Computed values

Task: estimate the transition-state theory on r2SCAN+rVV10 result for the reaction O-[C6H15Si]* + MoCl5 → O-MoCl4* + [C6H15Si]Cl at a full inhibitor layer of butyl(dimethylamino)dimethylsilane (bound by SiMe2(nBu)(NMe2) + H* → SiC6H15* + C2H7N; 2.7 per nm²) on amorphous Al2O3 with 7.2 OH per nm² (1.11 nm² cell, gas at 10 Pa) (remark: not checked against measurements; an unconfirmed saddle; one patch of a glass that a learned potential made; the separated products may be too high; the slab has a lower form; with estimated vibrations).
Answer: log10 of the net rate per site in s⁻¹, ignoring competing reactions (250 °C) -14.6, log10 of the net rate per site in s⁻¹, ignoring competing reactions (400 °C) -11.9 and log10 of the net rate per site in s⁻¹, ignoring competing reactions (550 °C) -10.2

Q: What does transition-state theory on r2SCAN+rVV10 give for the reaction Mo(C6H6)2 → C12H11Mo* + H* (by C-H scission) at a full inhibitor layer of butanethiol (bound by BuSH → C4H9* + S* + ½ H2; 2.7 per nm²) on bare W(110) (1.48 nm² cell, gas at 10 Pa) (remark: not checked against measurements; a structure isn't fully relaxed; assumes that the H is carried off; from a constrained structure, not a true saddle; the inhibitors move aside, over an unknown barrier; the top may be a constrained point on the way into the layer; the true top may be higher; with estimated vibrations)?
A: The log10 of the net rate per site in s⁻¹, ignoring competing reactions (150 °C) is -14.6, the log10 of the net rate per site in s⁻¹, ignoring competing reactions (250 °C) is -12.0 and the log10 of the net rate per site in s⁻¹, ignoring competing reactions (350 °C) is -10.1.

Q: What does transition-state theory on r2SCAN+rVV10 give for the reaction Ru(tmm)(CO)3 → Ru(tmm)(CO)2* + CO* (Ru(tmm)(CO)3 = tricarbonyl(trimethylenemethane)ruthenium) at a full inhibitor layer of N,N-dimethylaniline (bound by PhNMe2 → C8H10N* + ½ H2; 1.9 per nm²) on bare ruthenium(0001) (1.57 nm² surface unit cell, gas-phase pressure of 10 Pa) (remark: not checked against measurements; from a constrained structure, not a true saddle; the inhibitors move aside, over an unknown barrier; the top may be a constrained point on the way into the layer; with estimated vibrations)?
A: The log10 of the net rate per site in s⁻¹, ignoring competing reactions (150 °C) is -8.4, the log10 of the net rate per site in s⁻¹, ignoring competing reactions (250 °C) is -7.0 and the log10 of the net rate per site in s⁻¹, ignoring competing reactions (350 °C) is -6.1.

Q: What does transition-state theory on r2SCAN+rVV10 give for the reaction MoCl5 → MoCl4* + Cl* at a full inhibitor layer of butanethiol (bound by BuSH + OH* → C4H9S* + H2O; 3.3 per nm²) on amorphous HfO2 with 6.7×10¹⁴ OH/cm² (1.19 nm² surface unit cell, gas-phase pressure of 10 Pa) (remark: not checked against measurements; from a constrained structure, not a true saddle; one patch of a glass that a learned potential made; other bonds change too; the product can fall back, so it assumes a further step that takes 1 s; with estimated vibrations)?
A: The log10 of the net rate per site in s⁻¹, ignoring competing reactions (250 °C) is -7.8, the log10 of the net rate per site in s⁻¹, ignoring competing reactions (400 °C) is -8.8 and the log10 of the net rate per site in s⁻¹, ignoring competing reactions (550 °C) is -9.7.

Q: What does transition-state theory on rev-vdW-DF2//r2SCAN+rVV10 give for the reaction C2H5O* → C2H4 + OH* at a full inhibitor layer of ethanol (bound by EtOH + OH* → C2H5O* + H2O; 3.4 per nm²) on amorphous SiO2 with 4.1 OH per nm² (1.45 nm² cell) (remark: r2SCAN+rVV10 missed its lab check on layers' densities and losses; one patch of a glass that a learned potential made; the slab has a lower form; with estimated vibrations)?
A: The log10 of the net rate per site in s⁻¹, ignoring competing reactions (150 °C) is -14.4, the log10 of the net rate per site in s⁻¹, ignoring competing reactions (250 °C) is -9.2, the log10 of the net rate per site in s⁻¹, ignoring competing reactions (350 °C) is -5.7 and the log10 of the net rate per site in s⁻¹, ignoring competing reactions (450 °C) is -3.1.

Task: estimate the transition-state theory on rev-vdW-DF2//r2SCAN+rVV10 result for the reaction HBpin → C6H12BO2* + H* (by C-H scission; HBpin = pinacolborane) on bare Cu(111) (0.88 nm² cell, gas at 10 Pa) (remark: this method missed its lab check on sticking probabilities; assumes that the H is carried off; with estimated vibrations).
Answer: log10 of the net rate per site in s⁻¹, ignoring competing reactions (150 °C) -10.5, log10 of the net rate per site in s⁻¹, ignoring competing reactions (250 °C) -8.4, log10 of the net rate per site in s⁻¹, ignoring competing reactions (350 °C) -6.9 and log10 of the net rate per site in s⁻¹, ignoring competing reactions (450 °C) -5.9

Task: estimate the transition-state theory on ωB97M-V//r2SCAN+rVV10 result for the reaction O-H* + Mo(NtBu)2(NMe2)2 → O-Mo(NtBu)2(NMe2)* + HNMe2 (Mo(NtBu)2(NMe2)2 = bis(tert-butylimido)bis(dimethylamido)molybdenum) on β-Si3N4(0001) with 6.0 × 10¹⁴ cm⁻² OH and 6.0 × 10¹⁴ cm⁻² NH (1.50 nm² surface unit cell, gas-phase pressure of 10 Pa) (remark: r2SCAN+rVV10 missed its lab check on sticking probabilities; a lower path may exist; the saddle may be that of another motion; the slab has a lower form).
Answer: log10 of the net rate per site in s⁻¹, ignoring competing reactions (150 °C) 4.1, log10 of the net rate per site in s⁻¹, ignoring competing reactions (250 °C) 3.8, log10 of the net rate per site in s⁻¹, ignoring competing reactions (350 °C) 2.8 and log10 of the net rate per site in s⁻¹, ignoring competing reactions (450 °C) 1.8

Task: estimate the transition-state theory on optB88-vdW//r2SCAN+rVV10 result for the reaction MoCl5 → MoCl4* + Cl* at a full inhibitor layer of trimethylamine (bound by NMe3 → C3H8N* + ½ H2; 3.3 per nm²) on bare molybdenum(110) (1.54 nm² surface unit cell, gas-phase pressure of 10 Pa) (remark: not checked against measurements; the inhibitors move aside, over an unknown barrier; the product can fall back, so it assumes a further step that takes 1 s; with estimated vibrations).
Answer: log10 of the net rate per site in s⁻¹, ignoring competing reactions (250 °C) 1.8, log10 of the net rate per site in s⁻¹, ignoring competing reactions (400 °C) 1.4 and log10 of the net rate per site in s⁻¹, ignoring competing reactions (550 °C) 1.1